We ran optB88-vdW//rev-vdW-DF2 on the net deposition reaction ZrCl4 (g) + 2 SiH3CH3 (g) -> ZrSi2 (s) + 2 CH4 (g) + 4 HCl (g) (remark: this method missed its lab check, putting depositions too far uphill) and found that its electronic reaction energy ΔEr is 3.17 eV, its reaction free energy at 200 °C with each gas at 1 bar is 1.69 eV, its reaction free energy at 300 °C with each gas at 1 bar is 1.38 eV and its reaction free energy at 400 °C with each gas at 1 bar is 1.07 eV.
When the net deposition reaction MoI4 (g) + 2 Si2H6 (g) -> MoSi2 (s) + 2 SiI2 (g) + 6 H2 (g) is calculated with RPBE//rev-vdW-DF2 (remark: this method missed its lab check, putting depositions too far uphill), the electronic reaction energy ΔEr is -0.56 eV, the reaction free energy at 200 °C with each gas at 1 bar is -3.44 eV, the reaction free energy at 300 °C with each gas at 1 bar is -3.98 eV and the reaction free energy at 400 °C with each gas at 1 bar is -4.52 eV.
When the reaction Ta(N(CH3)2)5(g) + 6 NH3(g) → TaN(s) + 10 HCN(g) + 19 H2(g) is calculated with rev-vdW-DF2 (remark: this method missed its lab check, putting depositions too far uphill), the electronic reaction energy ΔEr is 21.80 eV, the reaction free energy at 200 °C with each gas at 1 bar is 3.20 eV, the reaction free energy at 300 °C with each gas at 1 bar is 0.26 eV and the reaction free energy at 400 °C with each gas at 1 bar is -2.73 eV.
When the reaction Ru(C6H6)(chd)(g) + 12 NH3(g) → Ru(s) + 12 HCN(g) + 19 H2(g) (chd: 1,3-cyclohexadiene) is calculated with optB88-vdW//rev-vdW-DF2 (remark: this method missed its lab check, putting depositions too far uphill), the electronic reaction energy ΔEr is 23.43 eV, the reaction free energy at 200 °C with each gas at 1 bar is 7.34 eV, the reaction free energy at 300 °C with each gas at 1 bar is 4.90 eV and the reaction free energy at 400 °C with each gas at 1 bar is 2.41 eV.